{"compound": "amorphous SiO2 with 4.1 OH/nm²", "system": "gain peak (mostly the O-H stretch of hydrogen-bonded OH bonded to Si; the higher in wavenumber of 2 such) in the infrared difference spectrum (after less before, reacting groups only, field normal to the surface, 20 cm-1 line width) of the step O-H* + Si(nPr)(OMe)3 → O-Si(nPr)(OMe)2* + MeOH, A_cell = 1.5 nm²", "method": "r²SCAN+rVV10", "remark": "such values missed their lab check in r2SCAN+rVV10; one small patch, and a learned potential made the glass; the product may have lower forms", "harmonic wavenumber [cm-1]": 3441}
{"compound": "monoclinic hafnium dioxide", "space_group": "P21/c", "system": "complex of Ti replacing Hf and C replacing O, charge +4, at a 3-fold site of O, C1 symmetry, local vibrational mode: the 3rd highest of 3", "method": "RPBE at r²SCAN's lattice", "remark": "its lab check passed, but had no case like this; may lie within the host's longitudinal optical band", "harmonic wavenumber [cm-1]": 818}